First-principles data

Formula; Symmetry; System; Functional; Remark; Result
TaV; Cmmm; -; r2SCAN; -; "elastic shear modulus 67 GPa; elastic modulus 177 GPa"
Ge4SeS3; P-1; Sn-for-Se substitution (Sn_{Se}); the study of a defect (r²SCAN+rVV10, along one configuration coordinate); -; "full width at half maximum of the defect emission at 300 K 0.25 eV; defect electron-phonon coupling strength (Huang-Rhys S) 11.4"
CuGa2AsTe2; I-4m2; neutral Cu monovacancy (V_{Cu}); r²SCAN+rVV10; -; change in total supercell magnetisation on introducing a vacancy 0.00 μ_B
La2ZnO4; Pnma; Se interstitial (Se_{i}); r2SCAN; -; "E_bind (single Se interstitial) -1.08 eV; volume change on inserting one Se atom 12.3 Å3; change in the cell's net magnetic moment due to a single selenium interstitial 0.00 μ_B"
BaTiO3; Amm2; -; r²SCAN+rVV10; -; net magnetization 0.00 μ_B/atom
Ag2HgGeSe2S2; C2; Li-for-Hg substitution (Li_{Hg}); the study of a defect (r²SCAN+rVV10, against HSE06's band edges); -; formation energy of the defect with the Fermi level at mid-gap, under growth conditions that favour it 0.38 eV
Sn3Se4 (1 1 0); Pbam; slab: large; the study of adsorption in HSE06+D4 (starting from r²SCAN's structures); -; CO adsorption energy (HSE06+D4) -0.15 eV
Ni7Ga3; C2/m; -; r2SCAN; -; bulk modulus B0 197 GPa
SrMg2O3 (0 1 0); Immm; -; r2SCAN; -; surface energy γ 1.09 J/m2
Ga2S3 (01-13); P-3m1; -; r²SCAN+rVV10; perhaps lowered by a distortion; surface energy γ 0.25 J/m2
GdPt (1 0 1); Pnma; -; r²SCAN+rVV10; -; surface energy γ 1.46 J/m2
Pt2Al; Pnma; -; RPBE; -; E_ads(H) from RPBE -0.354 eV